Calculated properties

- R-3 BaSnF6(11-20) with a Fm-3m Pt(111) overlayer: r²SCAN+rVV10 with HSE06 band edges (remark: this method failed a lab check: a barrier's change between two metals on one substrate) n-type SBH 2.03 eV, p-type SBH 5.72 eV
- Fm-3m Au(100) on Pmmn Cu3Sn(001): r²SCAN+rVV10 work of separation 2.20 J m⁻², minimum distance across the interface d_min 2.54 Å, Φ(Au) − Φ(Cu3Sn) 0.59 eV
- AlSb(110) with a VPt overlayer: r2SCAN specific interfacial energy 0.38 J m⁻²
- P3221 SiO2(01-11) with an I4/mcm Mo5Si3(110) overlayer: r²SCAN+rVV10 with HSE06 band edges (remark: this method failed a lab check: a barrier's change between two metals on one substrate) n-type SBH 3.73 eV, p-type SBH 4.14 eV